DFT results

Calculations on antimony selenide in P1̄ with rVV10 yield a density of 5.050 g/cm³, a mean distance to the nearest neighbour of 2.650 Å, a lattice constant a of 6.628 Å, a lattice constant b of 9.126 Å, a lattice constant c of 10.80 Å and a mean distance from the Se site to its 2 nearest neighbours of 2.663 Å. In experiments on Sb2Se3 (orthorhombic, Pnma), the density is 5.81 g/cm³ (298 K).
With r²SCAN, we obtain for Zr2Co2Sn in Cmmm a calculated band gap of 0.0 eV.